Computed values

Calculations on gaseous SiBrI (name: bromoiodosilylene) with ωB97X-D3(BJ) yield a zero-point energy of 0.056 eV.